trigonal LiInP2Se6 in P-31c, gap: G0W0, wavelength: 475, thickness: 500 / r²SCAN+rVV10 / computed Kane energy parameter of the lowest vertical band-to-band transition: 0.00 eV
triclinic Bi2GeTeO8 in P-1, gap: HSE06, wavelength: 589, thickness: 500 / r²SCAN / computed Kane energy parameter of the lowest vertical band-to-band transition: 0.13 eV